{"formula": "bixbyite In2O3", "case": "Ir_In, charge +1, spin 1/2, on the In site with 6 O at a mean 2.18 Å, about Ci symmetry, nucleus: O with 4 In at 2.11 to 2.24 Å, 4.07 Å from the atom with the most spin, mean of 2 alike", "xc": "HSE06", "net p-electron spin within the atom's projector augmented-wave sphere [electrons]": 0.009}
{"formula": "intergranular diffusion of B along the Σ13 (510)[001] symmetric tilt grain boundary of bcc W", "xc": "PBEsol", "remark": "the same calculation in r2SCAN missed its lab check", "diffusion barrier of interstitial B along [001] [eV]": 3.11, "diffusion barrier of interstitial B along [1-50] [eV]": 4.37}
{"formula": "Cu diffusion along the coincidence interface of Ru(0001) with TiN(001)", "case": "lattices matched 16:11 by surface cells, in-plane rotation 4.3°, TiN lattice strained to fit by 3.1% and -0.2%", "xc": "RPBE", "remark": "the same calculation in r2SCAN missed its lab check; an idealized interface", "energy difference between substitutional Cu and the most stable state of Cu there [eV]": 0.00, "substitutional copper–ruthenium vacancy pair energy relative to the most stable copper state there [eV]": 0.40}
{"formula": "the aqueous cleavage of the Si-H bond of Si(OH)3-H by water (helped by NH3)", "case": "3 further explicit waters, etchant at 1 mol/L, associative path", "xc": "r2SCAN-D4/SMD//B3LYP-D4", "remark": "this method missed its lab check", "relative Gibbs energy of the post-reaction complex (25 °C, separated reactants as zero) [kJ/mol]": -73.9}
{"formula": "8-formula-unit perovskite CaTiO3 supercell with 1 La_Ca and 1 K_Ca", "case": "lowest arrangement found, stress-free, space group R3, pseudocubic axes a ≤ b ≤ c", "xc": "PBEsol", "remark": "not checked against measurements; the perovskite cell's tilts and polarity may come from its cation order", "mean octahedron–anion–octahedron bond angle [degrees]": 156.5}
{"formula": "m-HfO2", "case": "Mg_Hf–Si_Hf center, charge -1, spin 1/2, about C1 symmetry, nucleus: Hf with 7 O at 2.00 to 2.26 Å, 2.2 Å from the atom with the most spin", "xc": "r2SCAN on HSE06 geometries", "remark": "this charge is never the stable one", "spin-up minus spin-down electron count in the atom's Voronoi cell [electrons]": -0.013}
{"formula": "water-induced Ge–Si bond scission in aqueous GeH2F-SiH3 (a molecular model of SiGe)", "case": "+3 explicit H2O, pure H2O, direct, no adduct", "xc": "PBE0-D3(BJ)/SMD//B3LYP-D4", "remark": "this method missed its lab check; ωB97M-V's barriers for Ge and SiGe are far above those from measured etch rates", "largest free energy barrier at 25 °C measured from the reactants or any preceding minimum [kJ/mol]": 156.6, "log10 of the pseudo-first-order Eyring rate constant per bond in s⁻¹ at 25 °C in pure water": -14.6}
{"formula": "the aqueous half-reaction [TiCl(OH)3(H2O)2] + e⁻ ⇌ [TiCl(OH)3(H2O)2]⁻", "xc": "PBE0-D3(BJ)/SMD//B3LYP-D4 with 12 explicit outer waters", "remark": "the method's mean absolute error on like measurements is 0.19 V", "standard redox potential (vs. SHE) [V]": -0.38}
{"formula": "the aqueous cleavage of the Si-O bond of Si(OSi(OH)3)2(OH)-OSi(OH)3 (a cluster model of SiO2) by H3PO4", "case": "3 further explicit waters, etchant at 1 mol/L, associative path", "xc": "ωB97M-V/SMD//B3LYP-D4", "remark": "this method missed its lab check", "largest free energy barrier at 25 °C measured from the reactants or any preceding minimum [kJ/mol]": 66.4, "log10 of the Eyring rate constant per bond (s⁻¹) at 25 °C and 1 M etchant": 1.2, "log10 k_Eyring (second order, per bond, k in L mol⁻¹ s⁻¹, dilute limit, 25 °C)": 1.2}
{"formula": "the reaction Si2H6* → 2 SiH3* on Rh(211) precovered with 5.6 Cl per nm²", "case": "1.07 nm² cell", "xc": "harmonic transition-state theory on rev-vdW-DF2", "remark": "this method missed its lab check on clean surfaces' barriers; the path may rise further; any barrier to entering the layer is left out; only an estimate, as no saddle converged", "log10 of the reactive sticking coefficient at 300 °C, neglecting site blocking by the layer": -1.2}
{"formula": "MoH2Cp2* → MoH2(Cp)* + (Cp)* on Mo(110) at an O precoverage of 11.4 nm⁻²", "case": "in-plane cell area 1.75 nm²", "xc": "RPBE//rev-vdW-DF2", "remark": "an adsorbate's ring lies on the surface, and has nearly left its metal; the layer has a lower arrangement that the search missed; the barrier may be far too high, as the path may not begin at the reactant's lowest pose; the saddle has no imaginary mode on a rigid slab; the layer rearranges into a higher form than its reference, and a lower one may exist; the reactant is unbound in this method, so this means little", "energy barrier for the surface reaction from the adsorbed initial state [eV]": 0.84}
{"formula": "α-cristobalite SiO2 (101) with a trimethylsiloxy grafting density of 2.4 nm⁻² and a surface OH density of 2.4 nm⁻²", "case": "surface Si atom (bonded to O and 2 C, and to C of the adsorbate; 1.3 Å below the adsorbate-free surface's top heavy atom) beside reacted C2H2 (turned into C3H5 (with CH3 from the slab, on Si)), 0.61 nm⁻² coverage", "xc": "PBEsol ΔSCF on r2SCAN+rVV10 geometries", "remark": "its lab check passed, but had no case like this; one of several forms of this termination; other products may be lower", "Si 2p3/2 binding energy (referenced to the vacuum level of the adsorbate-free surface, calibrated to one measured line) [eV]": 105.53, "EB(Si 2p3/2) − EB(substrate Si 2p3/2) [eV]": -2.05}
{"formula": "underdense amorphous InGaZnO4 of density 5.24 g/cm³", "case": "metal with a share of the trapped electrons at an O vacancy holding one H (charge -1; with two electrons trapped on metals)", "xc": "r2SCAN ΔSCF", "remark": "not checked against measurements; a learned potential made the glass; some sites may ionize in a larger cell; most sites are probably less stable than at charge +1", "1σ spread of the Ga 2p core-level binding-energy shift over 11 sites where that atom is Ga [eV]": 0.25, "1σ spread of the Zn 2p core-level binding-energy shift over 11 sites where that atom is Zn [eV]": 0.34}
{"formula": "BaF2(111)", "case": "reaction Ba(Me2amd)2* → Ba vacancy + Ba(Me2amd)2(g) (Me2amd = N,N'-dimethylacetamidinate) at a top Ba atom (originally bonded to 7 F), 1.48 nm² cell", "xc": "RPBE//r2SCAN+rVV10", "remark": "not checked against measurements", "desorption energy of the etching product [eV]": 1.88}
{"formula": "an O vacancy with added 2 Cl near the interface of amorphous SiO2 on amorphous InGaZnO4", "case": "1.3 Å into the amorphous InGaZnO4 from interface 1", "xc": "HISS", "remark": "one site in one model; shallow levels aren't counted; includes a wider rearrangement of the stack; its depth differs with its charge", "equilibrium charge state for EF = E_VBM of a-InGaZnO4 [e]": 2, "stable charge state with the Fermi level at the conduction band minimum of a-InGaZnO4 [e]": 0.00}
{"formula": "I-covered Ge(100) at 4.7 I atoms/nm², starting from the clean p(2×2) buckled-dimer surface", "case": "reaction 1/2 I2(g) → I(surface), surface area of 1.28 nm² per cell", "xc": "RPBE//r2SCAN+rVV10", "remark": "r2SCAN+rVV10 missed its lab check on metals", "integral reaction energy at this coverage, averaged from zero coverage [eV]": -1.07, "average ΔE of reaction over the coverage range from 3.1 per nm² to the present coverage [eV]": -0.89}
{"formula": "AlN", "case": "S_N–S_N center, charge -1, spin 1/2, about Cs symmetry, nucleus: S with 4 Al at 2.21 to 2.25 Å, part of the defect, 2.25 Å from the atom with the most spin", "xc": "HSE06", "remark": "the isotropic part lacks core polarization", "smallest-magnitude principal value of the ³³S hyperfine tensor [MHz]": 0.30, "intermediate-magnitude principal value of the ³³S hyperfine tensor [MHz]": 0.32, "largest-magnitude principal component of A(³³S) [MHz]": 0.40}
{"formula": "amorphous In-Ga-Zn oxide (In:Ga:Zn = 1:4:1)", "case": "Ga atom (bonded to 6 O; 3.44 Å from the defect) at interstitial H (charge -1; as H on metal; nearest metals Ga at 1.6 Å, Zn at 1.8 Å, Ga at 2.8 Å, Ga at 2.9 Å and Ga at 3.0 Å)", "xc": "r²SCAN", "remark": "such values missed their lab check; a learned potential made the glass; usually not the lowest form at this charge", "⁷¹Ga quadrupolar coupling constant C_Q [MHz]": 18.8, "η (EFG)": 0.79}
{"formula": "anatase (TiO2)", "case": "F_O–N_O center, charge +1, spin 1/2, about Cs symmetry, nucleus: N with 3 Ti at 2.00 to 2.05 Å, part of the defect and with the most spin", "xc": "HSE06", "remark": "this charge is never the stable one", "¹⁴N A-tensor eigenvalue of smallest magnitude [MHz]": -15.4, "¹⁴N principal hyperfine coupling constant (middle by magnitude) [MHz]": -15.6, "A(¹⁴N) principal value (largest in magnitude) [MHz]": 94.4, "core-polarization correction to the ¹⁴N Fermi-contact hyperfine coupling [MHz]": -38.8}
{"formula": "reaction Hf(N(CH3)2)3(Cp)* → Hf(N(CH3)2)2(Cp)* + N(CH3)2* on Si-terminated HfSi(210) (axes b < c < a)", "xc": "RPBE//rev-vdW-DF2", "remark": "this method puts whole depositions too far uphill", "reaction energy with each species adsorbed separately [eV]": -1.14}
{"formula": "monoclinic ZrO2", "sg": "P21/c", "case": "Ni on Zr's site, charge -2, spin 1, about C1 symmetry, nucleus: Zr with 7 O at 1.97 to 2.33 Å, 3.8 Å from the atom with the most spin", "xc": "PBEsol on HSE06 geometries", "spin-up minus spin-down electron count in the atom's Voronoi cell [electrons]": 0.007}
{"formula": "AlAs", "sg": "F-43m", "case": "Zn interstitial at the Al-core 30° Shockley partial dislocation, Burgers vector 1/6⟨112⟩, line along ⟨110⟩, glide plane (111), core structure: glide set, with its core atoms paired along the line, one defect per 16.1 Å of line", "xc": "r²SCAN", "shortest interatomic distance from Zn in the bulk crystal (charge state +2) [Å]": 2.49, "Löwdin charge of Zn in the bulk, charge state +2 [e]": 1.39}
{"formula": "β-Si3N4", "case": "Al_Si–C_N center, lowest-energy structure taken separately for each charge", "xc": "HSE06", "remark": "the supercell may bias an open shell's anisotropy; not checked against measurements", "CTL (+1/0) referenced to the valence band edge, cell volume changed hydrostatically by -1.5% [eV]": 0.212, "CTL (+1/0) referenced to the valence band edge, cell volume changed hydrostatically by +1.5% [eV]": 0.232, "(+1/0) charge transition level above the VBM at -2% biaxial strain in the (001) plane [eV]": 0.219, "(+1/0) charge transition level above the VBM at +2% biaxial strain in the (001) plane [eV]": 0.260, "defect level E(+1/0) − Ev in the most stable orientation, uniaxially stressed along [100] to -1% strain [eV]": 0.235, "defect level E(+1/0) − Ev in the most stable orientation, uniaxially stressed along [100] to +1% strain [eV]": 0.249}
{"formula": "near-interfacial O_i defect in the SiO2-on-4H-SiC(11-20) structure", "case": "amorphous SiO2 layer, 1.0 Å away from interface 2, bonded to 2 silicon atom(s) when the charge is +2 and 2 when it is -2", "xc": "HISS", "remark": "one site in one model; includes a wider rearrangement of the stack; the defect moves or rebonds away from this site; its depth differs with its charge; the same calculation in HSE06 missed its lab check", "effective correlation energy U_eff at charge state +1 [eV]": 0.00}
{"formula": "orthorhombic Sb2Se3", "case": "O_i", "xc": "r2SCAN+rVV10", "r_min(O–Se), charge state q = +2 [Å]": 1.85, "r_min(O–Se), charge state q = 0 [Å]": 1.82, "r_min(O–Sb), charge state q = -2 [Å]": 2.12}
{"formula": "amorphous Ga-Zn-O with Ga:Zn = 5:1", "case": "H atom (neighbours Ga at 1.60 Å (which has 4 O), Zn at 2.05 Å (5 O); nearest O at 2.47 and 2.59 Å) at interstitial H (charge -1; as H on metal; nearest metals Ga at 1.6 Å, Zn at 2.0 Å, Ga at 3.1 Å, Zn at 3.1 Å and Zn at 3.2 Å)", "xc": "HSE06 on r2SCAN geometries", "remark": "such values missed their lab check, which had only other elements; a learned potential made the glass; usually not the lowest form at this charge; includes a lasting rearrangement of the glass", "quadrupolar coupling C_Q(²H) [MHz]": 0.073, "η (EFG)": 0.15}
{"formula": "first saddle point on the reaction path for Ge–Si bond breaking by water with NH3 assistance in the water-solvated SiGe model cluster GeH(SiH3)2-SiH3", "case": "3 further explicit waters, etchant at 1 mol/L, direct path with no adduct; at this point: Ge-O forms, Ge-Si breaks and H transfer", "xc": "B3LYP-D4/C-PCM", "distance between the central Ge and the leaving Si [Å]": 2.869, "imaginary frequency magnitude [cm⁻¹]": 54, "d(Ge–O) of the forming bond [Å]": 1.929, "angle between the incoming and leaving groups at the reaction center [degrees]": 81}
{"formula": "Int-2 in the acidic hydrolytic breaking of the silicon–nitrogen bond of Si(NHSiH3)(NH2)2–NH2 (cluster model for silicon nitride) with aqueous H3O⁺", "case": "3 further explicit waters, etchant at 1 mol/L, associative path; at this point: adduct", "xc": "B3LYP-D4/C-PCM", "Si-O bond length (entering group) [Å]": 1.946}
{"formula": "initially bare 4H-SiC(11-20), after adsorbing 14.9 S per nm²", "case": "reaction S(g) → S(surface), 1.07 nm² cell", "xc": "RPBE//r2SCAN+rVV10", "remark": "r2SCAN+rVV10 missed its lab check on metals; a rebuilt layer, which a real surface needn't reach", "integral reaction energy at this coverage, averaged from zero coverage [eV]": -3.32}
{"formula": "C_O-F complex near the a-HfO2/a-InGaZnO4 interface", "case": "in the amorphous InGaZnO4, 0.9 Å away from interface 1", "xc": "TASK", "remark": "one site in one model; one charge is only metastable; the glass itself may hold the carrier; includes a wider rearrangement of the stack; an unsure charge correction; the same calculation in HSE06 missed its lab check", "thermodynamic charge-state transition energy (+3/+2) measured from the valence band top of amorphous InGaZnO4 [eV]": 3.24, "thermodynamic charge-state transition energy (+3/+1) measured from the valence band top of amorphous InGaZnO4 [eV]": 2.97}
{"formula": "P6₃mc phase of ZnO with 1.39% of its zinc atoms replaced by tantalum (5.9×10²⁰ cm⁻³)", "case": "neutral impurities periodically arranged on sites of 3m symmetry, undoped crystal's r2SCAN cell dimensions, no spin-orbit interaction", "xc": "r²SCAN", "remark": "not checked against measurements; another form is close in energy, and other methods may prefer it", "v_doped/v_undoped (band velocity at the Fermi surface, supercell folding corrected)": 0.88, "retained spectral weight (unfolded band, Fermi surface) [%]": 73, "Ta-projected weight of the band at EF [%]": 0.9, "projected weight of the undoped band on the atom to be replaced, at the Fermi surface [%]": 0.6}
{"formula": "metal-insulator-metal stack of monoclinic (010) ZrO2 with (001) TiN electrodes and an additional oxygen dose of 5.5 × 10¹⁴ atoms/cm²", "case": "O atom (bonded to 1 Mg at 1.99 Å and 2 Zr at 2.00 to 2.05 Å; bonded to the added Mg; 4.2 Å into the monoclinic ZrO2(010) from the electrode's outer plane) at Mg on Zr's site (3.2 Å into the monoclinic ZrO2(010) from the electrode's outer plane) in a stack", "xc": "r2SCAN ΔSCF", "remark": "atoms' shifts narrowly missed their lab check; one small model of the interface; includes a wider rearrangement of the stack; the oxide's binding energies are probably too high", "O 1s core-electron binding energy (CEBE) from the Fermi level, with one-line calibration to experiment [eV]": 529.86}